Calculated properties

hydroxylated wurtzite ZnO(0001) (5.6 bridging OH/nm²), Si atom (bonded to 3 H and N, and to O of the surface; one of 2 alike) of intact adsorbed trisilylamine, θ = 0.92 nm⁻² by PBEsol ΔSCF on r²SCAN+rVV10 geometries (remark: its lab check passed, but had no case like this; the slab has an unscreened polarization field; the slab's own field lowers the top's lines by roughly 0.2 eV against the substrate's; at best metastable, as a reacted form is lower; a bond of the surface opens) -> Si 2p3/2 core ionization energy (relative to the vacuum level of the surface with no adsorbate, calibrated using one experimental peak) 104.28 eV
(2×1)-reconstructed Si(100) surface with each dimer atom capped by one F, surface Si atom (bonded to F and 3 Si, and to N of the adsorbate; 1.2 Å below the adsorbate-free surface's top heavy atom) beside intact adsorbed Ti(NMe2)4, θ = 0.85 nm⁻² by r²SCAN ΔSCF on r²SCAN+rVV10 geometries (remark: its lab check passed, but had no case like this; partly dissociated, with a bond stretched by over 18%; at best metastable, as a reacted form is lower) -> Si 2p3/2 core ionization energy (relative to the vacuum level of the surface with no adsorbate, calibrated using one experimental peak) 106.73 eV, Si 2p3/2 chemical shift referenced to the substrate's own Si 2p3/2 line 1.18 eV, initial-state Si 2p3/2 chemical shift referenced to the substrate signal 0.93 eV, ΔBE_final(Si 2p3/2) vs. substrate peak 0.25 eV
pristine (10-10) facet of β-phase Si3N4, Si atom (bonded to 4 Cl) of intact adsorbed SiCl4, θ = 0.76 nm⁻² by r²SCAN ΔSCF on r²SCAN+rVV10 geometries (remark: its lab check passed, but had no case like this; at best metastable, as a reacted form is lower; less sure, as electrons probably drifted into a level that the hole pulls down) -> Si 2p3/2 core ionization energy (relative to the vacuum level of the surface with no adsorbate, calibrated using one experimental peak) 110.17 eV, Si 2p3/2 chemical shift referenced to the substrate's own Si 2p3/2 line 2.78 eV, ΔBE_final(Si 2p3/2) vs. substrate peak 0.06 eV
(111) surface of TiN with a full NH overlayer where the next nitrogen layer would lie, Si atom (in C4H13N2Si; bonded to H and 2 N, and to N of the surface) of the adsorbed product of the step N-H* + SiH(NMe2)3 → N-SiH(NMe2)2* + HNMe2, θ = 1.08 nm⁻² by RPBE ΔSCF on r²SCAN+rVV10 geometries (remark: its lab check passed, but had no case like this; an idealized termination; the product may have lower forms; the hole is probably overscreened in this small cell) -> binding energy of the Si 2p3/2 photoemission line (zero at the Fermi level, calibrated using one measured line) 101.43 eV
bare Ir(111), Si atom (in C8H20N2Si; bonded to 2 N, and to 2 Ir of the surface) of reacted SiH2(NHtBu)2 (split into C8H20N2Si (on Ir) and 2 × H (on Ir)), coverage 0.63 per nm² by RPBE ΔSCF on r²SCAN+rVV10 geometries (remark: its lab check passed, but had no case like this; other products may be lower) -> binding energy of the Si 2p3/2 photoemission line (zero at the Fermi level, calibrated using one measured line) 99.94 eV
bare Si0.5Ge0.5(100) in the p(2×2) buckled-dimer reconstruction, surface Si atom (bonded to Si and 2 Ge, and to Cl of the adsorbate; 0.4 Å below the adsorbate-free surface's top heavy atom) beside reacted TiCl4 (split into Cl3Ti (on Ge and Si) and Cl (on Si)), θ = 0.82 nm⁻² by PBEsol ΔSCF on r²SCAN+rVV10 geometries (remark: its lab check passed, but had no case like this; one random arrangement of the alloy; other products may be lower) -> Si 2p3/2 core ionization energy (relative to the vacuum level of the surface with no adsorbate, calibrated using one experimental peak) 104.78 eV, Si 2p3/2 chemical shift referenced to the substrate's own Si 2p3/2 line 0.49 eV
bare CoSi2(111), ending in a Si-Co-Si trilayer, surface Si atom (bonded to 3 Co and 2 Si, and to O of the adsorbate; 0.1 Å below the adsorbate-free surface's top heavy atom; one of 2 alike) beside intact adsorbed RuO4, coverage 0.91 per nm² by r²SCAN ΔSCF on r²SCAN+rVV10 geometries (remark: its lab check passed, but had no case like this; partly dissociated, with a bond stretched by over 18%; may be in another magnetic state; at best metastable, as a reacted form is lower; a bond of the surface opens) -> binding energy of the Si 2p3/2 photoemission line (zero at the Fermi level, calibrated using one measured line) 99.25 eV, Si 2p3/2 chemical shift referenced to the substrate's own Si 2p3/2 line -0.14 eV, initial-state Si 2p3/2 chemical shift referenced to the substrate signal 0.09 eV, ΔBE_final(Si 2p3/2) vs. substrate peak -0.23 eV
pristine α-Al2O3(0001), Si atom (bonded to 2 F, and to O of the surface) of intact adsorbed SiF2, θ = 0.73 nm⁻² by HSE06 ΔSCF on r²SCAN+rVV10 geometries (remark: its lab check passed, but had no case like this; partly dissociated, with a bond stretched by over 18%; at best metastable, as a reacted form is lower) -> Si 2p3/2 core ionization energy (relative to the vacuum level of the surface with no adsorbate, calibrated using one experimental peak) 107.58 eV
bare (-111) surface of monoclinic HfO2, Si atom (bonded to 4 H, and to O of the surface) of intact adsorbed SiH4, θ = 0.76 nm⁻² by r²SCAN ΔSCF on r²SCAN+rVV10 geometries (remark: its lab check passed, but had no case like this; at best metastable, as a reacted form is lower) -> Si 2p3/2 core ionization energy (relative to the vacuum level of the surface with no adsorbate, calibrated using one experimental peak) 105.77 eV
bare (111)-oriented copper surface, Si atom (in C3H9Si; bonded to 3 C, and to 3 Cu of the surface) of the adsorbed product of the step SiHMe3 → SiMe3* + H*, θ = 1.14 nm⁻² by PBEsol ΔSCF on r²SCAN+rVV10 geometries (remark: its lab check passed, but had no case like this; the product may have lower forms) -> binding energy of the Si 2p3/2 photoemission line (zero at the Fermi level, calibrated using one measured line) 99.60 eV
α-quartz SiO2(0001) with 9.7 F per nm², surface Si atom (bonded to 2 F and 2 O, and to O of the adsorbate; 1.2 Å below the adsorbate-free surface's top heavy atom) beside intact adsorbed MeOH, θ = 0.70 nm⁻² by HSE06 ΔSCF on r²SCAN+rVV10 geometries (remark: its lab check passed, but had no case like this) -> Si 2p3/2 core ionization energy (relative to the vacuum level of the surface with no adsorbate, calibrated using one experimental peak) 110.25 eV, Si 2p3/2 chemical shift referenced to the substrate's own Si 2p3/2 line 0.49 eV
(2×1)-reconstructed Ge(100) surface with each dimer atom capped by one H, Si atom (in Cl5Si2; bonded to 2 Cl and Si, and to Ge of the surface) of the adsorbed product of the step Ge-H* + Si2Cl6 → Ge-Si(SiCl3)Cl2* + HCl (SiCl3 = trichlorosilyl), θ = 0.78 nm⁻² by PBEsol ΔSCF on r²SCAN+rVV10 geometries (remark: its lab check passed, but had no case like this; the product may have lower forms) -> Si 2p3/2 core ionization energy (relative to the vacuum level of the surface with no adsorbate, calibrated using one experimental peak) 106.15 eV
hydroxyl-covered monoclinic ZrO2(-111) with a bridging OH density of 4.5 × 10¹⁴ cm⁻², Si atom (bonded to 2 H and 2 N, and to O of the surface) of intact adsorbed SiH2(NHtBu)2, θ = 0.75 nm⁻² by HSE06 ΔSCF on r²SCAN+rVV10 geometries (remark: its lab check passed, but had no case like this; a bond of the surface opens) -> Si 2p3/2 core ionization energy (relative to the vacuum level of the surface with no adsorbate, calibrated using one experimental peak) 105.97 eV
pristine GaAs (110) facet, Si atom (in Cl5Si2; bonded to 2 Cl and Si, and to As of the surface) of reacted Si2Cl6 (split into Cl5Si2 (on As) and Cl (on Ga)), θ = 0.74 nm⁻² by r²SCAN ΔSCF on r²SCAN+rVV10 geometries (remark: its lab check passed, but had no case like this; other products may be lower) -> Si 2p3/2 core ionization energy (relative to the vacuum level of the surface with no adsorbate, calibrated using one experimental peak) 107.01 eV
bare (0001)-oriented cobalt surface, Si atom (bonded to 3 H and N, and to 2 Co of the surface) of intact adsorbed trisilylamine, θ = 1.19 nm⁻² by r²SCAN ΔSCF on r²SCAN+rVV10 geometries (remark: its lab check passed, but had no case like this; at best metastable, as a reacted form is lower) -> binding energy of the Si 2p3/2 photoemission line (zero at the Fermi level, calibrated using one measured line) 100.48 eV
bare C54-TiSi2(001), surface Si atom (bonded to 2 Si and 4 Ti, and to Ge of the adsorbate; level with the adsorbate-free surface's top heavy atom; one of 2 alike) beside reacted GeCl4 (split into Ge (on Si) and 4 × Cl (on Ti)), coverage 0.64 per nm² by RPBE ΔSCF on r²SCAN+rVV10 geometries (remark: its lab check passed, but had no case like this; the thin slab distorts; the surface is metastable, as it has a lower form; other products may be lower) -> binding energy of the Si 2p3/2 photoemission line (zero at the Fermi level, calibrated using one measured line) 99.30 eV, Si 2p3/2 chemical shift referenced to the substrate's own Si 2p3/2 line 0.22 eV